{"compound": "Ce-alloyed polar Pca2₁ Hf0.5Zr0.5O2 with Ce on 6.25% of cation sites", "system": "σ = 0, Hf15Zr15Ce2O64 SQS (one configuration), homogeneous P reversal through P4_2/nmc", "method": "r2SCAN+rVV10", "remark": "this method missed its lab check; real films switch at far lower fields", "intrinsic coercive field from the path's steepest slope (forward) [MV/cm]": 12.4, "intrinsic coercive field from the path's steepest slope (backward) [MV/cm]": 12.1}
{"compound": "parallel bilayer of GaS on H-MoTe2 in AbA BccB stacking", "system": "stacking listed bottom to top, anions in uppercase, layers strained to a common in-plane lattice constant", "method": "DFT (LDA)", "remark": "not checked against measurements", "calculated band gap [eV]": 1.2}
{"compound": "bare Ru(0001) surface", "system": "reaction CH3O3S* + H2 → MeSO3H + H* at a full inhibitor layer of methanesulfonic acid (bound by MeSO3H → CH3SO3* + ½ H2; 5.7 per nm²), surface cell area 1.57 nm²", "method": "rev-vdW-DF2//r2SCAN+rVV10", "remark": "r2SCAN+rVV10 missed its lab check on layers' densities and losses; a higher saddle may lie on the way; the reference surface relaxed to a lower form", "activation barrier (from the adsorbed state) [eV]": 1.43, "transition-state energy (relative to the separated reactants) [eV]": 0.82}
{"compound": "cyclo[CH2CH2CH2CH2CH]* + * → cyclo[CH2CH2CH2CHCH]* + H* on TiN(100) (N/Ti-terminated)", "method": "optB88-vdW//rev-vdW-DF2", "remark": "the same calculation in rev-vdW-DF2 missed its lab check", "activation barrier from the adsorbed reactant [eV]": 1.08}
{"compound": "an interstitial O2 molecule in amorphous In-Ga-Zn oxide (In:Ga:Zn = 1:1:2)", "system": "charge -2, as a peroxide ion, with O bonded to Zn at 2.00 Å, Ga at 2.01 Å, and O bonded to In at 2.28 Å, In at 2.48 Å", "method": "DFT-r2SCAN", "remark": "a learned potential made the glass", "O-O bond length [Å]": 1.487, "highest harmonic wavenumber of the defect's atoms, with the host held [cm-1]": 848, "mean Bader charge of that O [e]": -0.71}
{"compound": "CH3CH2C(O)CCCHCHC/Mo(321)", "method": "RPBE//rev-vdW-DF2", "remark": "the same calculation in rev-vdW-DF2 missed its lab check", "formation energy (against CH4(g), H2O(g) and H2(g)) [eV]": 8.15}
{"compound": "polar orthorhombic (Pca21) ZrO2 with Nb on 12.5% of the cation sites and compensating vacancies on 3.12% of the cation sites", "system": "stress-free, one quasi-random Zr27Nb4O64 cell, uniform polarization reversal with oxygen crossing the cation planes, through Pbcm", "method": "HSE06 on r2SCAN+rVV10 geometries", "calculated band gap (at the transition state) [eV]": 4.5}
{"compound": "gaseous TaF4Cl", "system": "name: chlorotetrafluorotantalum", "method": "CCSD(T)//ωB97X-D3(BJ)", "remark": "not checked against measurements", "vertical ionization energy [eV]": 13.05, "adiabatic ionization energy [eV]": 11.33, "vertical electron affinity [eV]": 0.87, "adiabatic electron affinity [eV]": 1.50, "anion vertical detachment energy [eV]": 2.16}
{"compound": "gas-phase dissociative ionization e⁻ + SiBr(NMe2)3 → SiBr(NMe2)2⁺ + NMe2 + 2 e⁻", "method": "B2GP-PLYP-D3(BJ)//ωB97X-D3(BJ)", "remark": "not checked against measurements", "thermochemical threshold energy at 0 K [eV]": 9.85}
{"compound": "O interstitial in an W(110)/amorphous HfO2/W(110) stack", "system": "at interface 1, 1.2 Å away from the last atomic plane of the electrode, 8.8×10¹³ cm⁻²", "method": "DFT-r2SCAN", "remark": "one site in one model", "number of Bader electrons that the electrode gains from the defect": -1.08, "length of the O atom's shortest bond, to W [Å]": 2.03, "Bader charge of the O atom [e]": -1.26}
{"compound": "reaction Co(iPr-amd)2(g) + AlI3(g) → CoAl(s) + 2 CH3CN(g) + 7/2 C2H4(g) + 2 HCN(g) + 3/2 I2(g) + 3 CH4(g)", "system": "iPr-amd: N,N'-diisopropylacetamidinate", "method": "RPBE//rev-vdW-DF2", "remark": "this method missed its lab check, putting depositions too far uphill", "electronic reaction energy [eV]": 5.10, "reaction free energy with each gas at 1 bar (200 °C) [eV]": -3.25, "reaction free energy with each gas at 1 bar (300 °C) [eV]": -4.79, "reaction free energy with each gas at 1 bar (400 °C) [eV]": -6.31}
{"compound": "SiO on Si-terminated Mo3Si(110)", "method": "RPBE//rev-vdW-DF2", "remark": "the same calculation in rev-vdW-DF2 missed its lab check", "adsorption energy (negative if bound) [eV]": -2.16, "formation energy (against H2O(g), SiH4(g) and H2(g)) [eV]": -0.80}
{"compound": "HO2⁻-mediated Ge–H bond oxidation of the SiGe model cluster Ge(SiH3)3–H in aqueous solution", "system": "one-step oxidation, [etchant] = 1 M, 3 extra explicit H2O", "method": "PBE0-D3(BJ)/SMD//B3LYP-D4", "remark": "this method missed its lab check; the change with temperature is unreliable; ωB97M-V's barriers for Ge and SiGe are far above those from measured etch rates", "log10 of the Eyring rate per bond in s⁻¹ (80 °C, 1 mol/L of etchant)": -3.4}
{"compound": "boron-doped wurtzite Al0.67Sc0.33N (8.33% of cation sites)", "system": "(0001) film, -1% biaxial strain, Al28Sc16B4N48 SQS cell, homogeneous polarization switching via the h-BN-like structure", "method": "DFT (LDA)", "spontaneous polarization (half the charge switched along c) [μC/cm²]": 103.3}
{"compound": "isolated neutral P–Cr diatomic system", "system": "spin treatment: unrestricted, state: lowest found", "method": "scalar-relativistic CCSD(T)", "remark": "unlike r2SCAN's", "net number of unpaired spins (0.7 Å apart)": 3, "net number of unpaired spins (0.8 Å apart)": 1}
{"compound": "Cl-atom loss on electron ionization of gaseous TiCl3(NCO) (products: TiCl2(NCO)⁺ + Cl + 2 e⁻)", "method": "PBE0-D3(BJ)//ωB97X-D3(BJ)", "remark": "not checked against measurements", "thermochemical threshold energy at 0 K [eV]": 12.55}
{"compound": "clean (110)-oriented NiAl surface", "system": "Br atom (in Br3Si; bonded to Si, and to Al of the surface) of reacted SiBr4 (split into Br3Si (on Al and Ni) and Br (on Al and Ni)), at a coverage of 1.08/nm²", "method": "RPBE ΔSCF on r2SCAN+rVV10 geometries", "remark": "its lab check passed, but had no case like this; other products may be lower", "core-level Br 3d5/2 binding energy (from the Fermi level, calibrated to one measured line) [eV]": 69.35}
{"compound": "BuNH2 adsorbed on hydroxylated monoclinic HfO2(-111), with 2.3 terminal OH and 2.3 bridging OH per nm²", "system": "non-dissociative adsorption, θ = 0.76 nm⁻²", "method": "HSE06-D3//r2SCAN+rVV10", "remark": "not checked against measurements", "adsorption energy (negative if bound) [eV]": -1.78}
{"compound": "elementary step NH3* + O* → NH2* + OH* on β-Mo2N(001) with mixed Mo/N termination", "method": "harmonic transition-state theory on r2SCAN+rVV10//rev-vdW-DF2", "remark": "the same calculation in rev-vdW-DF2 missed its lab check on barriers", "log10 of the backward rate constant in s⁻¹ (300 °C, per site at unit coverages)": 12.7}
{"compound": "anatase TiO2 with 1 Ti replaced by Ge in a supercell of 8 formula units", "system": "equilibrium P-42m lattice, parent anatase cell axes ordered so that a ≤ b", "method": "DFT-PBEsol", "remark": "the same calculation in PBEsol on the r2SCAN+rVV10 structure missed its lab check", "optical permittivity along a": 6.44, "optical permittivity along b": 6.44, "optical permittivity along c": 6.07}
{"compound": "AlOF (amorphous)", "system": "ligand transfer F* + SiCl2(CH3)2 → Cl* + SiFCl(CH3)2, which hands Cl to a top Al atom (originally bonded to 4 F and 2 O), 1.39 nm² supercell", "method": "transition-state theory on rev-vdW-DF2//r2SCAN+rVV10", "remark": "r2SCAN+rVV10 missed its lab check on barriers; a higher saddle may lie on the way; one site of one small amorphous model; the barrier may be largely the molecule's release from another site; the starting site has a lower form", "log10 of the rate constant of crossing the barrier in s⁻¹ (from the adsorbed state, 150 °C)": -2.0, "log10 of the rate constant of crossing the barrier in s⁻¹ (from the adsorbed state, 250 °C)": 0.7, "log10 of the rate constant of crossing the barrier in s⁻¹ (from the adsorbed state, 350 °C)": 2.6}
{"compound": "the reaction Ir(Me-amd)(CO)2* → Ir(CO)2* + Me-amd* on Ir(111)", "system": "Me-amd: N,N'-dimethylacetamidinate", "method": "RPBE//rev-vdW-DF2", "remark": "DFT didn't follow the whole path", "activation barrier from the adsorbed reactant [eV]": 0.81, "energy of the transition state relative to the gas-phase reactant [eV]": -0.65}
{"compound": "Ta(HN(CH3)2)(N(CH3)2)(NH2) adsorbed on N-terminated ε-TaN(10-11)", "method": "rev-vdW-DF2", "shortest bond from adsorbate Ta to surface N [Å]": 2.15, "shortest bond from adsorbate Ta to surface Ta [Å]": 2.72, "shortest bond from adsorbate N to surface Ta [Å]": 2.22, "longest Ta-N bond length within the adsorbate [Å]": 2.32, "C-N bond length within the adsorbate [Å]": 1.48}
{"compound": "gas-phase ligand exchange SiCl4 + SiH2Cl2 → SiHCl3 + SiHCl3", "method": "ωB97M-V//ωB97X-D3(BJ)", "remark": "not checked against measurements", "reaction enthalpy at 298 K [kJ/mol]": -6.7, "Gibbs energy of reaction at 100 °C and 1 bar [kJ/mol]": -10.5, "Gibbs energy of reaction at 200 °C and 1 bar [kJ/mol]": -11.5, "Gibbs energy of reaction at 300 °C and 1 bar [kJ/mol]": -12.6, "Gibbs energy of reaction at 400 °C and 1 bar [kJ/mol]": -13.6}